Calculated properties

crystal; space group; system; method; remark; result
clean p(2×2)-reconstructed Si(100) surface with asymmetric (buckled) dimers after uptake of 1.7 H atoms/nm²; -; removal of one surface atom as SiH2(g), in-plane supercell area: 1.18 nm2; rev-vdW-DF2//r2SCAN+rVV10; "not checked against measurements; an upper bound"; minimum removal energy over the sites sampled, any ligands coming from the surface 5.81 eV
a-InGaZnO4 (low density, 4.75 g/cc); -; "In atom (bonded to 5 O; 3.77 Å from the defect) at an O vacancy (charge 0; the missing O was bonded to 2 In and 1 Ga; nearest metals In at 1.7 Å, Ga at 1.7 Å, In at 1.8 Å, Zn at 3.4 Å and In at 3.8 Å)"; HSE06 on r2SCAN geometries; "such values missed their lab check, which had only other elements; a learned potential made the glass"; indium-115 quadrupolar coupling C_Q -45 MHz
w-aluminium nitride; -; mercury substitutional on aluminum (Hg_Al), charge -1, atom: N with 3 Al at 1.83 to 1.84 Å and 1 Hg at 2.22 Å, 2.2 Å from the defect; PBEsol ΔSCF on r2SCAN geometries; such values missed their lab check; N 1s core-level binding energy shift from the defect-free crystal -1.09 eV
bixbyite indium sesquioxide; -; iron substitutional on indium (Fe_In), charge +2, spin 3/2, on the In site with 6 O at a mean 2.18 Å, about S6 symmetry, nucleus: In with 6 O at 2.10 to 2.33 Å, 3.33 Å from the atom with the most spin, mean of 6 alike; PBEsol on HSE06 geometries; the isotropic part lacks core polarization; "A_iso(¹¹⁵In) 12.9 MHz; ¹¹⁵In anisotropic HF coupling A_aniso (A∥ = A_iso + 2A_aniso) 2.16 MHz"
amorphous In-Ga-Zn oxide (In:Ga:Zn = 1:1:2); -; "O atom (neighbours Ga at 1.87 Å (which has 4 O), Zn at 1.95 Å (4 O), Zn at 2.06 Å (4 O), Zn at 2.31 Å (4 O); 2.41 Å from the defect) at interstitial H (charge 0; as H on metal; nearest metals Zn at 1.7 Å, In at 2.2 Å, Zn at 2.4 Å, Zn at 2.6 Å and Zn at 3.2 Å)"; HSE06 on r2SCAN geometries; "a learned potential made the glass; the structure isn't a minimum in HSE06; this form is never the stable one in HSE06"; "s-orbital spin population in the atom's PAW sphere 0.006 electrons; p spin population ρp inside the atom's PAW sphere 0.114 electrons"
amorphous In-Ga-Zn oxide (In:Ga:Zn = 1:2:1); -; "O atom (bonded to 2 In and 2 Ga; to 2 In and 1 Ga without the defect; 1.76 Å from the defect) at interstitial H (charge -1; as a hydroxyl; nearest metals In at 2.5 Å, In at 2.6 Å, In at 2.6 Å, Ga at 2.9 Å and In at 3.0 Å)"; r²SCAN; "such values missed their lab check; a learned potential made the glass; it may ionize in a larger cell; metals trap two of the electrons, and in HSE06 such forms are almost never as stable as charge +1; includes a lasting rearrangement of the glass; the sign means little, as η is near 1"; "¹⁷O C_Q 2.02 MHz; ηQ 0.96"
polar Pca2₁ phase of Hf0.5Zr0.5O2 with 3.12 cat.% Mg and compensating vacancies on 1.56% of O sites; -; (001)-oriented film, ε = +2% (biaxial), one Zr16Hf15MgO63 special quasirandom structure, monodomain, x1 along the long cell axis, x3 along P referenced to fluorite; r2SCAN+rVV10; -; "electronic (clamped-ion) part of the piezoelectric coefficient e33 0.56 C/m2; internal-relaxation part of the piezoelectric stress coefficient e33 -2.53 C/m2; elastic stiffness coefficient C33, clamped-ion contribution 414 GPa"
amorphous oxide of Ga and Zn in the atomic ratio 1:5; -; "Ga atom (bonded to 4 O; to 5 O without the defect; 2.40 Å from the defect) at an O vacancy (charge +2; the missing O was bonded to 1 Ga and 3 Zn; nearest metals Zn at 2.1 Å, Zn at 2.2 Å, Zn at 2.3 Å, Ga at 2.4 Å and Zn at 3.5 Å)"; HSE06 on r2SCAN geometries; "such values missed their lab check; a learned potential made the glass; includes a lasting rearrangement of the glass; the sign means little, as η is near 1"; ⁷¹Ga C_Q 13.1 MHz
uncovered MgO(100) substrate; -; recoil ejection of O from the surface, kick 25° from the outward normal at a random open azimuth to the O atom, which has 5 O-Mg bonds to the surface and is outermost, 1.41 nm² cell at 0 K, one trajectory after a recoil of 13.17 eV; r2SCAN molecular dynamics; -; "displacement of O along the outward surface normal after 43.91 fs 3.53 Å; displacement of O along the outward surface normal after 54.09 fs 4.04 Å; displacement of O along the outward surface normal after 64.94 fs 4.54 Å"
OH-terminated amorphous HfO2 (6.7 OH nm⁻²); -; reaction Ru(chd)(CO)3 → Ru(chd)(CO)2* + CO (Ru(chd)(CO)3 = tricarbonyl(1,3-cyclohexadiene)ruthenium), 1.19 nm² periodic slab model; HSE06-D3(BJ)//r2SCAN+rVV10; "not checked against measurements; one patch of a glass that a learned potential made"; "energy of the adsorbed products relative to the separated reactants 0.07 eV; overall reaction energy, separated reactants to separated products 0.12 eV; E_des of the gaseous product 0.06 eV"
amorphous multicomponent oxide with In, Ga and Zn cations in a mole ratio of 1:1:4; -; "Zn atom (bonded to 5 O; to 4 O without the defect; 2.30 Å from the defect) at interstitial H (charge +1; as a hydroxyl; nearest metals Zn at 2.3 Å, Zn at 2.5 Å, Zn at 2.5 Å, In at 2.6 Å and Ga at 2.7 Å)"; r²SCAN; "such values missed their lab check; a learned potential made the glass"; "⁶⁷Zn NQCC (C_Q) 14.0 MHz; ηQ 0.21"
gaseous acetylacetone (enol) (Hacac); -; "C atom (bonded to O and 2 C; C-O 1.25 Å, C-C 1.43 to 1.50 Å), isolated molecular species"; r2SCAN ΔSCF on r2SCAN+rVV10 geometries; -; "C 1s ionization potential (IP, relative to vacuum, aligned to one experimental line) 292.87 eV; XPS chemical shift of C 1s vs. C bonded to 4 H in CH4(g) 2.02 eV; initial-state component of the C 1s binding energy shift with respect to C coordinated by 4 H atoms in gaseous CH4 3.05 eV; final-state relaxation contribution to the C 1s chemical shift from carbon bonded to 4 hydrogen atoms in the free CH4 molecule -1.03 eV"
amorphous multicomponent oxide with In, Ga and Zn cations in a mole ratio of 2:1:3; -; "O atom (bonded to 2 In and 1 Ga; 2.42 Å from the defect) at an O vacancy holding two H (charge +2; as one H on metal and a hydroxyl; the missing O was bonded to 1 In and 3 Zn; nearest metals Zn at 1.7 Å, Zn at 2.2 Å, Zn at 2.2 Å, In at 2.5 Å and Zn at 3.0 Å)"; HSE06 on r2SCAN geometries; "such values missed their lab check; a learned potential made the glass"; ¹⁷O C_Q 5.14 MHz
copper dialuminide; I4/mcm; self-supporting film (orientation (100), thickness 0.8 nm), 8 atomic planes thick, aluminum outermost on each side, initially 1.09 Å from the aluminum plane beneath, conduction along [001] at 300 K; r²SCAN; not checked against measurements; "ballistic conductance per unit width G/W 8.18 G₀/nm; ballistic electrical conductance divided by cross-section area 0.793 ×10¹⁵ S/m²; ballistic conductance per unit area relative to bulk 0.711; relative conductivity σ/σ_bulk (constant-τ approximation, same τ for both) 0.761"
the gas-phase dissociative electron attachment e⁻ + TaF5(OMe2) → TaF4(OMe2) + F⁻; -; -; r2SCAN-D4//ωB97X-D3(BJ); not checked against measurements; thermochemical threshold Eth(0 K) 3.13 eV
CH3CH(CH2)CH3 transfer from adsorbed Al(CH3CH(CH2)CH3)2Cl to the Al-terminated RuAl(100) surface to leave adsorbed Al(CH3CH(CH2)CH3)Cl; -; -; rev-vdW-DF2; -; "TS Al···C distance (bond cleavage) 3.36 Å; abs(ν_imag) at the TS, rigid slab 21 cm⁻¹; Q_ads^TS (Bader, net) -1.56 e; E_ZPE(TS) − E_ZPE(IS) 0.00 eV"